Calculated properties

crystal & case & method & shortest Ti(adsorbate)-Pd(surface) bond length [angstrom] \\
\hline
TiCl4 adsorbed on bare Pd(111) & coverage 0.95 per nm², intact & rev-vdW-DF2 & 2.29 \\